Calculated properties

With PBEsol, we obtain for a phosphorus-for-sulfur substitution (site 1 of 2) in Cd3SSe2 [No. 8] (1 out of 6) (remark: doubtful) a total spin magnetic moment of the cell of 0.296 μ_B and a largest atomic spin magnetic moment of 0.060 μ_B.

With revPBE, we obtain for a carbon-for-nitrogen substitution (site 1 of 2) in HfTi2N3 [No. 71] (C doping level: 16.7%) a density of states within about 0.4 eV of the Fermi energy of 0.372 states/eV per atom.

Calculations on a (101) film of GeO2 (about 7 Å thick) with PBEsol yield an ionization energy of 7.53 eV.

Calculations on GeHf3Si2N8 [No. 6] with r2SCAN (remark: doubtful: it includes the strain energy of another functional's geometry) yield a ΔEf of -1.25 eV per atom.

Calculations on Bi substituting for Ca in CsCaCl3 [Cmmm] (under -1.5% of biaxial strain in the (110) plane (on the ordered crystal's own axes), 1 in 6) with r2SCAN yield a total spin magnetic moment of the cell of 1 μ_B and a largest atomic spin magnetic moment of 0.290 μ_B.

With RPBE, we obtain for a (010)-oriented film of InAl2P3 (~12 Å slab cut parallel to {110} of the cubic parent structure, with Sb occupying the outermost P sites) an electron affinity of 4.07 eV.

Calculations on the (110) surface of rock-salt TaC [Fm-3m] (11.0 Å film) with LDA (remark: doubtful: it includes the strain energy of another functional's geometry) yield a surface energy γ of 3.93 J/m2. Measurements on TaC (phase not stated) find a mean surface energy of 1.29 J/m² (1373 K).

Calculations on ScVGe2 [Pmn21] with PET-OMat-S (machine-learned potential) yield a bulk modulus B of 115 GPa.